Simulation summary

Calculations on a T-phase (P42/nmc) ZrO2 (101) film with 6 layers of metal ions and vacuum on both sides (1 La on Zr sites and 1 F on O sites per 45 Å² cell, outermost cation layer, unterminated, Miller indices referred to a 3.6 × 3.6 × 5.2 Å cell) with r2SCAN+rVV10 (remark: not checked against measurements) yield an E_sol(La), hexagonal La2O3 and HF consumed, monoclinic ZrO2 and H2O released of -2.761 eV per La and a change in E_vac(dopant side) − E_vac(far side) due to doping of -0.42 eV.